crystal & symmetry & system & theory & result \\
\hline
FeCoGa2 intermetallic & P4/mmm & - & r2SCAN & enthalpy of formation -0.10 eV atom⁻¹ \\
palladium titanium sulfide (PdTiS2) & P-3m1 & - & r2SCAN+rVV10 & enthalpy of formation -1.12 eV atom⁻¹ \\
rubidium technetium oxide (RbTc4O8) & I4/m & - & r2SCAN & elastic shear modulus 43 GPa; Young's modulus 115 GPa \\
CrC & Fm-3m & no spin & r2SCAN & calculated Eg 0.00 eV \\